Simulation summary

Within PBEsol, Sb$_2$S$_5$ in Fdd2 is found to have a density of 2.655 g/cm³, a mean distance to the nearest neighbour of 2.285 Å, a lattice constant a of 12.28 Å, a lattice constant b of 28.61 Å, a lattice constant c of 5.753 Å and a mean distance from the S site to its first shell of neighbours of 2.261 Å. In the lab, Sb2S5 (amorphous) shows a density of 4.12 g/cm³.
Ti2RhAl3 in P3m1 was studied in r2SCAN, where its density equals 4.883 g/cm³, its mean distance to the nearest neighbour equals 2.675 Å, its lattice constant a equals 2.898 Å, its lattice constant c equals 13.07 Å and its mean distance from the Rh site to its 12 nearest neighbours equals 2.725 Å.
Ga$_3$Sc$_4$N$_7$ in R3m was studied in r2SCAN, where its density equals 5.492 g/cm³, its mean distance to the nearest neighbour equals 2.180 Å, its lattice constant a equals 3.115 Å, its lattice constant c equals 52.59 Å and its mean distance from the Ga site to its 6 nearest neighbours equals 2.156 Å.
Cu$_6$IrSc in Fm$\bar{3}$m was studied in r2SCAN, where its density equals 9.951 g/cm³, its mean distance to the nearest neighbour equals 2.632 Å, its lattice constant a equals 7.446 Å and its mean distance from the Cu site to its 12 nearest neighbours equals 2.632 Å.
Ir$_3$Si in P4/mmm was studied in PBEsol, where its density equals 18.61 g/cm³, its mean distance to the nearest neighbour equals 2.569 Å, its lattice constant a equals 2.767 Å, its lattice constant c equals 7.047 Å and its mean distance from the Ir site to its first shell of neighbours equals 2.732 Å. In experiments on Ir3Si (SeTl type, I4/mcm), the density is 18.52 g/cm³.
Within r2SCAN, IrRu7 in Fm-3m is found to have a density of 13.71 g/cm³, a mean distance to the nearest neighbour of 2.681 Å, a lattice constant a of 7.582 Å and a mean distance from the Ru site to its 12 nearest neighbours of 2.681 Å.
Cd$_3$BeS$_4$ in P$\bar{4}$3m was studied in r2SCAN, where its density equals 4.450 g/cm³, its mean distance to the nearest neighbour equals 2.298 Å, its lattice constant a equals 5.615 Å and its mean distance from the Cd site to its 4 nearest neighbours equals 2.537 Å.
Within r2SCAN, AlCu in Pm is found to have a density of 5.678 g/cm³, a mean distance to the nearest neighbour of 2.540 Å, a lattice constant a of 6.356 Å, a lattice constant b of 2.760 Å, a lattice constant c of 6.543 Å and a β of the conventional cell of 112.7 °. As measured, AlCu (η, C2/m) has a density of 5.31 g/cm³.
AlLa$_3$S in Pm$\bar{3}$m was studied in r2SCAN, where its density equals 4.783 g/cm³, its mean distance to the nearest neighbour equals 2.971 Å, its lattice constant a equals 5.487 Å and its mean distance from the Al site to its 12 nearest neighbours equals 3.880 Å.
Within PBEsol, CdFe$_3$ in Cmmm (remark: doubtful: the cells may differ in a second way, such as a distortion that only some of them made, so their differences needn't come from the stated change) is found to have a density of 8.822 g/cm³, a mean distance to the nearest neighbour of 2.508 Å and a mean distance from Cd to its 12 nearest neighbours of 2.807 Å.
Within r2SCAN, RbAs in Cmcm is found to have a density of 3.772 g/cm³, a mean distance to the nearest neighbour of 3.060 Å, a lattice constant a of 5.369 Å, a lattice constant b of 12.21 Å, a lattice constant c of 4.309 Å and a mean distance from the Rb site to its 15 nearest neighbours of 3.963 Å.
AlScB$_4$ in Pmmm was studied in r2SCAN, where its density equals 3.467 g/cm³, its mean distance to the nearest neighbour equals 1.975 Å, its mean distance from Sc to its 12 nearest neighbours equals 2.462 Å and its mean distance from Al to its 12 nearest neighbours equals 2.440 Å.
Within r2SCAN, ZnRhMg$_4$ in P4/mmm is found to have a density of 4.130 g/cm³, a mean distance to the nearest neighbour of 2.747 Å, a lattice constant a of 3.234 Å, a lattice constant c of 10.21 Å and a mean distance from the Zn site to its 8 nearest neighbours of 2.815 Å.
AuAgI$_2$ in P6$_3$/mmc was studied in r2SCAN, where its density equals 6.396 g/cm³, its mean distance to the nearest neighbour equals 2.683 Å, its lattice constant a equals 4.489 Å, its lattice constant c equals 16.62 Å and its mean distance from the Ag site to its 6 nearest neighbours equals 3.042 Å.
monoclinic Na<sub>2</sub>ScSbTe<sub>4</sub> in P2/m, #10 was studied in r2SCAN, where its density equals 4.927 g/cm³, its mean distance to the nearest neighbour equals 3.047 Å, its lattice constant a equals 7.547 Å, its lattice constant b equals 4.319 Å, its lattice constant c equals 7.876 Å and its β of the conventional cell equals 108.3 °.
Al5As3O3 in Pmm2 was studied in r2SCAN, where its density equals 3.212 g/cm³, its mean distance to the nearest neighbour equals 1.971 Å, its lattice constant a equals 3.591 Å, its lattice constant b equals 10.90 Å, its lattice constant c equals 5.386 Å and its mean distance from the As site to its 4 nearest neighbours equals 2.412 Å.